MACE-MPA-0 (machine-learned potential) predicts that the trigonal SrRuAlO6(11-20) surface (space group No. 149) (film thickness 5.0 Å) has a surface energy of 0.46 J m⁻². r²SCAN gives Y5Ge3C (space group P63/mcm) a lattice parameter a of 8.486 angstrom and a lattice parameter c of 6.509 angstrom. MS1 predicts that Cu substituting for Cd (site 1 of 3) in Cd5S3Se2 (space group C2) (1 in 15) has a net spin magnetic moment per cell of 1 Bohr magnetons and a largest on-site spin moment of 0.426 Bohr magnetons. DFT-LDA gives tetragonal V2Co2Zn (space group No. 127) a calculated band gap of 0.00 eV. DFT-LDA predicts that the tetragonal CaRu4Sn6(001) surface (space group No. 121) (film thickness 9.8 Å) has a workfunction of 4.64 eV. HSE predicts that HfZrIr2Sb2 (space group P-42m) has an electronic DOS in a window of about ±0.4 eV centered on the Fermi energy of 0.110 states/eV per atom and a HfIrSb–ZrIrSb mixing energy (P-42m endmembers as reference) of -7.352 meV atom⁻¹. vdW-DF-cx gives a neutral Ag interstitial in Sr2Pd3AgBi4 (space group P-4m2) (30-atom cell, from the pure elements) (remark: doubtful: it includes the strain energy of another functional's geometry) a formation energy E_f of 0.80 eV. HSE predicts that a neutral Ti vacancy defect in hexagonal Ti2Nb3CN4 (space group No. 187) (supercell of 40 atoms) has an electronic DOS in a window of about ±0.4 eV centered on the Fermi energy of 0.230 states/eV per atom. GGA-PBEsol gives substitutional Fe on the Cr site in tetragonal HfCrN (space group No. 129) (on 1 of 8 sublattice sites) an electronic DOS in a window of about ±0.4 eV centered on the Fermi energy of 0.513 states/eV per atom, a spin polarisation in the vicinity of the Fermi level of 4.18 %, a net spin magnetic moment per cell of 1.326 Bohr magnetons and a largest on-site spin moment of 0.509 Bohr magnetons. PET-OMat-S (machine-learned potential) gives rhombohedral Al3Ga3PAs5 (space group No. 146) a θD from the mean sound velocity of 361.6 K. DD-RSH-CAM gives orthorhombic MgCd3Se2Te2 (space group No. 38) a calculated widest band gap in the vicinity of the Fermi level of 2.029 eV and a calculated HOMO-LUMO energy gap ΔEHL of 2.029 eV. HSE predicts that orthorhombic In7GaP8 (space group No. 42) has a calculated widest band gap in the vicinity of the Fermi level of 1.489 eV and a calculated HOMO-LUMO energy gap ΔEHL of 1.489 eV.